DFT results

r²SCAN + spin-orbit coupling predicts that n-type conduction in Ba₃V₄O₁₃ (space group C2/c, No. 15) (remark: The electrons are so heavy that they may hop rather than move in bands, which the calculation assumes) has a peak τ-scaled power factor σS²/τ at 600 K of 1.0 ×10¹⁰ W/(m K² s).
r²SCAN + spin-orbit coupling gives hole-type charge carriers in Ba₂Sr₂P₂O (space group I4/mmm, No. 139) (remark: The undoped crystal's own electrons and holes change the coefficient by 10 μV/K or more up to 10¹⁸ per cm³ at 900 K, and the second set's often at heavier doping and lower temperature too. Those values hang on the gap, and on giving electrons and holes the same relaxation time. r2SCAN usually makes a gap too narrow. HSE06 gives these bands a gap of 1.19 eV) a peak relaxation-time-normalized power factor at 300 K with S at least 100 μV K⁻¹ in absolute value of 7.1 ×10¹⁰ W/(m K² s).
r²SCAN + spin-orbit coupling gives Ni3Mn3S8 (space group R-3m) a magnetocrystalline anisotropy constant of 0.079 MJ/m³, a magnetocrystalline anisotropy energy of 0.018 meV per magnetic atom, a μ₀H_K of 0.54 T, a magnetic hardness parameter √(K/(μ₀M_s²)) of 0.86 and a theoretical (BH)_max of 27 kJ/m³.
DFT-r2SCAN predicts that NaZn(CO3)(OH) (space group Pc) has a r.m.s. amplitude of vibration of sodium parallel to the a axis at 298 K of 0.142 angstrom, an rms displacement of Na along the b axis at 298 K of 0.125 angstrom, a 298 K rms displacement ⟨u_c²⟩^(1/2) of sodium atoms of 0.148 angstrom, a r.m.s. amplitude of vibration of zinc parallel to the a axis at 298 K of 0.102 angstrom, an rms displacement of Zn along the b axis at 298 K of 0.107 angstrom and a 298 K rms displacement ⟨u_c²⟩^(1/2) of zinc atoms of 0.114 angstrom.
DFT-r2SCAN gives Ir₂VSi (space group P4/mmm, No. 123) a V_zz(Si) of -1.26 ×10²¹ V/m² and a η_Q(Si) of 0.13.
DFT-HSE06 gives SrCa2RhO5 (space group Immm) a largest sphere-integrated Rh moment magnitude of 0.49 Bohr magnetons and a largest sphere-integrated O moment magnitude of 0.28 Bohr magnetons.
r²SCAN+rVV10 with HSE06 band edges gives Sb-site Te (Te_Sb) in Ba₄TiSb₄ (space group P4₂/nmc, No. 137) (remark: further charges may be stable) a transition level ε(0/1-) measured from the VBM of 1.03 eV and a transition level ε(0/1-) measured down from the CBM of 0.05 eV.
DFT-r2SCAN gives Mn₁₁Ta₄O₂₁ (space group P-3c1, No. 165) a Néel point of 113 K, a mean-field estimate of the ordering temperature of 185 K and a Curie-Weiss temperature θ_CW of -292 K.
r²SCAN + spin-orbit coupling gives FeNi₆Ag (space group P4/mmm, No. 123) a magnetocrystalline anisotropy constant of -0.013 MJ/m³ and a magnetocrystalline anisotropy energy of -0.0010 meV per magnetic atom.
As measured, LiTi2O4 (Fd-3m) has a = 8.405 Å (spinel, 300 K). HSE06+D3 gives spinel LiTi2O4 (space group Fd-3m) a unit-cell edge length a of 8.321 angstrom.
DFT-r2SCAN predicts that Sc₆RhBi₂ (space group P-62m, No. 189) has a Curie transition temperature of 184 K.
DFT-r2SCAN gives an a-Al₀.₉Ba₀.₁O₁.₄₅/ML MoSe₂ gate stack (remark: a learned potential made the glass; this method failed its lab check) a volumetric mass density of the gate dielectric of 3.140 g cm⁻³ and an insulator ε_∞ of 2.626.
r²SCAN + spin-orbit coupling predicts that Co₃Al (space group P4/mmm, No. 123) has a magnetocrystalline anisotropy constant of -0.77 MJ/m³ and a magnetocrystalline anisotropy energy of -0.073 meV per magnetic atom.
r²SCAN with HSE06 band edges predicts that Ge-site As (As_Ge) in Sr₂GeO₄ (space group Pna2₁, No. 33) (Wyckoff position 4a at (0.02, 0.27, 0.65), chemical potentials most favourable to the defect) has a formation energy (E_F = E_g/2) of -0.64 eV.
DFT-r2SCAN predicts that Cu₂AuIn₄ (space group R-3m, No. 166) has a magnitude of C_Q(Au) of 311 MHz and a highest nuclear quadrupole resonance frequency of gold of 155 MHz.
DFT-r2SCAN predicts that CsYb2F7 (space group Cmmm) has a magnetic moment of 0.20 μB per atom.
r²SCAN+rVV10 predicts that Ba₂IrGa₂ (space group R-3m, No. 166) has a V_zz(Ba) of -3.53 ×10²¹ V/m², a magnitude of C_Q(Ba) of 20.1 MHz, a highest nuclear quadrupole resonance frequency of barium of 10.1 MHz, a V_zz(Ir) of 11.0 ×10²¹ V/m² and a η_Q(Ir) of 0.00.
DFT-r2SCAN gives TaFeCo (space group Imma, No. 74) a log-log slope of magnetic moment versus volume of 1.30.
HSE06 + spin-orbit coupling predicts that n-type conduction in hexagonal GeSb₂Te₄ (space group R-3m, No. 166) has a S (900 K, doping 1e+18 cm⁻³) of 18 uV/K.
DFT-r2SCAN predicts that Ga₃AlN₄ (space group Cm, No. 8) (remark: signs depend on the cell's orientation) has an ionic contribution to the clamped EO tensor element r53 of 0.16 pm/V.
r²SCAN + spin-orbit coupling gives Rb2LiCrBr6 (space group P-3m1) a magnetocrystalline anisotropy constant of 0.0002 MJ/m³ and a magnetocrystalline anisotropy energy of 0.0003 meV per magnetic atom.
DFT-r2SCAN gives Sr₄CaMn₂O₆S₂ (space group P-4m2, No. 115) a Curie transition temperature of 76 K, a mean-field estimate of the ordering temperature of 141 K, a Curie-Weiss temperature θ_CW of 141 K, a magnon energy bandwidth of 38 meV, a spin-wave stiffness constant D of 16 meV Å² and a magnetic exchange stiffness (A_ex) of 0.20 pJ/m.
DFT-r2SCAN predicts that Sr₃Ag (space group P4/mmm, No. 123) has a product of resistivity and electron mean free path along the least favourable axis of 60.8 ×10⁻¹⁶ Ω m².
DFT-r2SCAN predicts that Ba₈Mg₂Ag (space group C2/m, No. 12) has an average volume per atom of 49.7 A^3/atom.
r²SCAN+rVV10 gives Pu₂N₂F₇ (space group Cmmm, No. 65) an E_form of -3.19 eV per atom.
r²SCAN+U+rVV10 gives NH4VO(PO4)·H2O (space group P21) a r.m.s. amplitude of vibration of oxygen parallel to the a axis at 298 K of 0.116 angstrom, an rms displacement of O along the b axis at 298 K of 0.110 angstrom and a 298 K rms displacement ⟨u_c²⟩^(1/2) of oxygen atoms of 0.140 angstrom.
DFT-r2SCAN gives Co₃Ir (space group Pnma, No. 62) a V_zz(Ir) of -1.41 ×10²¹ V/m², a η_Q(Ir) of 0.42, a magnitude of C_Q(Ir) of 27.9 MHz and a highest nuclear quadrupole resonance frequency of iridium of 14.3 MHz.
r²SCAN+rVV10 predicts that the CuI(100) (F-43m)/CdSnAs₂(100) (I-42d) interface, lattice match 2 has an interfacial dipole of 0.58 eV.
r²SCAN+rVV10 with HSE06 band edges gives Ba-site K (K_Ba) in Ba₃Sr₃Sb₂N₂ (space group P6₃/mmc, No. 194) (Δμ at the growth limit of lowest defect ΔH_f) a formation energy (E_F = E_g/2) of 0.56 eV.
DFT-HSE06 predicts that As-site W (W_As) in AuAsO₄ (space group C2/c, No. 15) has a transition level ε(0/1-) measured from the VBM of 2.92 eV and a transition level ε(0/1-) measured down from the CBM of 0.80 eV.
DFT-r2SCAN predicts that ThP₇ (space group P2₁2₁2₁, No. 19) has an energy above the convex hull of 29 meV/atom.
HSE06 + spin-orbit coupling gives Ba2AlTe4 (space group P21/m) a Seebeck coefficient S of the undoped material at 600 K of 0 uV/K.